Calculated properties

DFT-r2SCAN run on B in place of Si at the CSL interface of tetragonal MoSi2(110) with β-Si3N4(0001), substituting for Si 1.9 Å from the interface plane, one solute atom per 0.53 nm², matched at 3:1 surface cells, rotated by 29.9°, Si3N4 strained by 3.1% and 2.8% (remark: not checked against measurements; an idealized interface, with no sites tried inside the Si3N4; the solute relaxes over 1 Å off that site) finished: segregation energy from a substitutional site in bulk MoSi2 (negative if bound) = -0.39 eV